Simulation summary

| Crystal | Case | Theory | Remark | Result |
|---|---|---|---|---|
| amorphous In-Ga oxide (In:Ga = 2:1) | Ga atom (bonded to 4 O at 1.84 to 1.91 Å), defect-free, quenched sample 8 | r²SCAN | such values missed their lab check; a learned potential made the glass | NQCC C_Q for Ga-71 11.7 MHz; electric-field-gradient (EFG) asymmetry η 0.69 |
| baddeleyite-type hafnia | Cuᵢ-La_Hf, net spin 1 μB at charge -1 and 0 μB at charge -2 | DD-r2SCAN | one charge is never the lowest (negative U); such values missed their lab check | ΔE_rel at q = -1, initial geometry q = -2 1.04 eV; Huang–Rhys factor S for relaxation in charge state -1 from the geometry of charge state -2 29; effective mode energy in charge state -1, one-dimensional -1/-2 configuration coordinate 30 meV; ΔE_rel at q = -2, initial geometry q = -1 1.00 eV; Huang–Rhys factor S for relaxation in charge state -2 from the geometry of charge state -1 26; effective mode energy in charge state -2, one-dimensional -1/-2 configuration coordinate 31 meV |
| the reactant complex of the gas-phase protolysis BBr(OH)2 + H2O → B(OH)3 + HBr | singlet | ωB97M-V//ωB97X-D3(BJ) | not checked against measurements | ΔH_298 with respect to the isolated reactants -30.1 kJ/mol |
| 4H-silicon carbide | Mg_Si-B_Si, on the quasi-cubic site of Si and the quasi-cubic site of Si, net spin 2 μB at charge +1 and 3 μB at charge 0 | HISS | the spin is unsure; a lower electronic state was found; the carrier changes its orbital on the way; from an extrapolated curve; such barriers missed their lab check, and real ones can be far lower | classical activation energy for hole capture at charge 0, from the CC diagram 0.11 eV |